Simulation summary

Y<sub>6</sub>CoRh<sub>5</sub> in Cmmm, No. 65 | r2SCAN | cell volume per atom: 20 Å³/atom
Rb<sub>3</sub>LiPa<sub>3</sub>S<sub>8</sub> in R-3m, No. 166 | r²SCAN+rVV10 | cell volume per atom: 29 Å³/atom
LaRuAl<sub>11</sub> in C2/m, No. 12 | r2SCAN | cell volume per atom: 17 Å³/atom
NaCuPS<sub>4</sub> in I4/mcm, No. 140 | r2SCAN | cell volume per atom: 23 Å³/atom
YBi<sub>2</sub>O<sub>4</sub>Te in P4/mmm, No. 123 | r2SCAN | cell volume per atom: 19 Å³/atom
Pd<sub>6</sub>InAl in P4/mmm, No. 123 | r2SCAN | cell volume per atom: 15 Å³/atom
NiRh<sub>4</sub>IrGa<sub>2</sub> in P4/mmm, No. 123 | r2SCAN | cell volume per atom: 13 Å³/atom
C17H11NO4 in P-1 | r²SCAN+rVV10 | cell volume per atom: 9 Å³/atom
BaPt<sub>2</sub>Ge in Pnma, No. 62 | r2SCAN | cell volume per atom: 23 Å³/atom
LiBi<sub>3</sub>O<sub>4</sub>I<sub>2</sub> in Amm2, No. 38 | r2SCAN | cell volume per atom: 21 Å³/atom
NaW2O2F9 in P2/c | r²SCAN+rVV10 | cell volume per atom: 15 Å³/atom
ScPuBr<sub>5</sub> in P2<sub>1</sub>/m, No. 11 | r²SCAN+rVV10 | cell volume per atom: 28 Å³/atom